Calculated properties

DFT-r2SCAN predicts that Ti₄VGaTe₂ [I4/mcm, No. 140] has a formation energy of -0.5 eV atom⁻¹.
DFT-r2SCAN predicts that Ca₅(O₂)₄Cl₂ [C2, No. 5] has a formation energy of -2.2 eV atom⁻¹.